Calculated properties

CoAgAl3 in P3m1, Al-site Ga (Ga_Al) (8-fold site), 1 in 18; r²SCAN; lattice constant a 4.141 Å; lattice constant c 5.126 Å; mean distance from the doped site to its 8 nearest neighbours 2.680 Å; change in volume per atom 0.053 %
CaScAuTe3 in P2_1/m; GGA-PBEsol; bulk modulus 44 GPa
Ti3Si5C8 in P3m1; MACE-MPA-0 (machine-learned potential); bulk modulus 178 GPa
TiV3O8 in Immm; r²SCAN; mean distance from Ti to its 6 nearest neighbours 1.955 Å
Cs3IrO4 in I4/mmm; optB88-vdW; largest spin moment on one atom 0.933 μB
rock-salt plutonium arsenide(001) slab, 11.5 Å film; r²SCAN; density of states within about 0.2 eV of the Fermi level 1.061 states/eV per atom; spin polarisation near the Fermi level 98.00 %; largest spin moment on one atom 5.012 μB
Ta7NbN8 in P-6m2; PET-OMat-S (machine-learned potential); transverse speed of sound in a polycrystal 3.549 km/s; elastic Debye temperature 533.0 K
Mg3CdPt6Si2 in R3m; r²SCAN; density 12.08 g/cm³; mean distance to the nearest neighbour 2.567 Å; lattice constant a 5.455 Å; lattice constant c 22.60 Å; mean distance from Mg to its 16 nearest neighbours 3.071 Å; mean distance from Cd to its 16 nearest neighbours 3.079 Å